Computed values

[r2SCAN meta-GGA] Mn6FeCo3Ge6 (P312) (remark: doubtful: it includes the strain energy of another functional's geometry): mixing enthalpy with respect to P63/mcm Mn₃Fe₂Ge₃ and P63/mcm Mn₃Co₂Ge₃ = 4.824 meV per atom
[OFR2] Y₃MoC₃ (Cmcm, No. 63), neutral Mo vacancy (VMo), 28-atom host supercell, chemical potentials taken from the elemental phases (remark: doubtful: it includes the strain energy of another functional's geometry): defect formation energy = 5.2 eV
[r2SCAN meta-GGA] Ba₃SnCl₂ (Immm, No. 71), (001)-oriented surface, 13.7 Å thick: E_vac − E_VBM = 1.6 eV
[DFT (PBEsol)] LiSc₂RuO₆ (P2₁/c, No. 14), neutral Ru vacancy (VRu), 40-atom host supercell, chemical potentials taken from the elemental phases (remark: not the ground state): defect formation energy = 6.3 eV
[r²SCAN+rVV10] Rh4NiIn5 (P4/mmm): volume = 16 Å3/atom
[HSE06 hybrid DFT] TiNb₂WC₂ (Pm, No. 6), O dopant on a C site (OC) (next to 5 Nb and 1 Ti), 1 of 8 replaced (remark: doubtful: it includes the strain energy of another functional's geometry): substitution energy E_sub = -2.4 eV
[r2SCAN meta-GGA] Zr₃B₄ (Immm, No. 71), (100)-oriented surface, 8.0 Å thick: mean NN distance = 2.081 angstrom, vertical distance between the film's topmost and bottommost nuclei = 6.636 angstrom, closest atom–atom distance = 1.741 angstrom
[BEEF-vdW] LaTi₂Zn₉ (R3̄m, No. 166), Zr dopant on a Ti site (ZrTi), x_Zr = 25%: mean density of states in a window of roughly ±0.4 eV centred on EF = 0.544 states/eV per atom, DOS spin polarization near EF = -13.00 %, total spin moment ms of the cell = 5.096 μB, largest on-site spin moment = 1.084 μB
[MVS] MgScPt, slab model of the (001) surface, approximately 8 Å thick, indexed in the unit cell of the ordered structure: electron work function = 3.4 eV
[HSE12s] CaTiIr₂Ge (I4̄m2, No. 119), (100)-oriented surface, 4.0 Å thick: mean density of states in a window of roughly ±0.2 eV centred on EF = 0.600 states/eV per atom
[DFT (PBEsol)] Ca₂CuF₈ (C2/m, No. 12), (100)-oriented surface, 13.3 Å thick: conduction band minimum below the vacuum level = 7.0 eV
[rVV10] InSb₃STe₅ (Cm, No. 8), 2D slab, 1 layer thick: ΔEf = -0.1 eV atom⁻¹
[Stillinger-Weber (force field)] Cd₂Zn₂Se₃Te (R3m, No. 160): modulus of rigidity (Hill average) = 30.94 GPa, modulus of elasticity (Hill average) = 79.52 GPa, elastic modulus C11 = 105.8 GPa, elastic modulus C12 = 41.93 GPa, elastic modulus C13 = 37.48 GPa, elastic modulus C33 = 109.8 GPa
[r2SCAN meta-GGA] PbRuTeO6 (P312), (11-20) surface, 5.3 Å film: calculated energy band gap = 0.6 eV
[HSE06+D3(BJ)] Pt5Se7Te3 (P3m1), neutral Pt vacancy (site 2 of 5), 45-atom cell, from the pure elements (remark: doubtful: it includes the strain energy of another functional's geometry): defect formation energy = 3.1 eV
[r2SCAN meta-GGA] La₆TaO₁₂ (R3̄, No. 148), neutral O vacancy (VO) (next to 4 La), 38-atom host supercell, chemical potentials taken from the elemental phases: defect formation energy = -0.4 eV